r2SCAN+rVV10 predicts that a shorted metal-ferroelectric-metal structure of Pca2_1 Hf0.5Zr0.5O2(001) with Mo(110) as top and bottom electrodes (8 cation planes thick, ordered alloy, bcc Mo strained to fit the film, abrupt single-domain model, polarization counted from cubic fluorite, with Hf in place of all the outermost cations at its top interface, polarized away from the top interface, at the interface that the polarization points toward) (remark: not checked against measurements) has an O(film)–Mo(electrode) contacts per unit interface area of 11.4 per nm², a shortest O(film)–Mo(electrode) distance of 2.12 Å, an average contact length d_avg from oxygen in the film to molybdenum in the electrode of 2.18 Å, a Hf(film)–Mo(electrode) contacts per unit interface area of 13.9 per nm², a shortest Hf(film)–Mo(electrode) distance of 2.80 Å and an average contact length d_avg from hafnium in the film to molybdenum in the electrode of 3.26 Å.